According to r2SCAN+rVV10, CaMgSiO4 in I-4, no. 82 has a formation energy of -3.10 eV per atom. In the lab, CaMgSiO4 (monticellite, Pnma) shows a formation enthalpy of -540.6 kcal/mol, or -3.349 eV/atom (298 K). At the DFT (r2SCAN) level, chalcopyrite ZnSnAs2 in I-42d, no. 122 shows a computed EP at the smallest direct gap of 14.35 eV and a computed optical absorption edge minus bandgap of 0.20 eV. According to DFT (r2SCAN), Li2Cd2Zn in P4/m has a formation energy of -0.17 eV per atom. According to hybrid DFT (HSE06), Ag3TeCl in R3 has a computed band gap Eg of 1.65 eV. According to HSE06 with spin-orbit coupling, LaBi2Te2I5 in P21/m, no. 11 has a CBM spin splitting (HSE06) of 0.000 meV, a HSE06 band gap including spin-orbit coupling of 0.05 eV, a valence-band-edge spin splitting calculated with HSE06 of 0.000 meV, a linear spin-splitting coefficient at the conduction band minimum (HSE06) of 0.00 eV Å, a Rashba parameter at the valence band maximum (HSE06) of 0.00 eV Å and a HSE06 lowest direct band gap minus fundamental band gap, both including spin–orbit coupling of 0.00 eV. According to DFT (r2SCAN), intermetallic TiNb in Pm-3m, no. 221 has a mass density of 6.60 g cm⁻³, a cohesive energy per atom of 5.47 eV per atom and a D(EF) of 1.33 per eV per atom. At the hybrid DFT (HSE06) level, LiScS2 (lithium scandium sulfide) in P-3m1, no. 164 shows a computed band gap Eg of 2.36 eV. According to hybrid DFT (HSE06), NaSnSb in P63mc has a computed Eg^dir of 0.85 eV. According to hybrid DFT (HSE06), CsLiTiSe3 (cesium lithium titanium selenide) in Cmc21, no. 36 has a computed Eg^dir of 1.94 eV. At the DFT (r2SCAN) level, KLaS2 (potassium lanthanum sulfide) in R-3m, no. 166 shows an electronic contribution to the dielectric constant of 4.35, a lowest Γ-point optical vibrational wavenumber of 96 1/cm, a frequency of the highest optical mode at the Γ point (LO–TO splitting included) of 290 1/cm, an ω_min of the polar optical modes of 150 1/cm and a zero-frequency birefringence of 1.04. At the hybrid DFT (HSE06) level, BeBC3N3 in R3m, no. 160 shows a computed band gap Eg of 2.93 eV. At the DFT (r2SCAN) level, Ga3IrS3 in Cm shows an electronic contribution to the dielectric constant of 9.70.